Computed values

HSE06 on r2SCAN geometries run on InGaZnO4 (amorphous, low density, 5.24 g/cm³), Ga atom (bonded to 4 O; 3.28 Å from the defect) at interstitial H (charge -1; as H on metal; nearest metals In at 1.8 Å, Zn at 2.7 Å, Zn at 2.7 Å, Ga at 2.9 Å and Ga at 3.3 Å) (remark: such values missed their lab check; a learned potential made the glass; usually not the lowest form at this charge) finished: ⁷¹Ga quadrupolar coupling constant C_Q = 23.6 MHz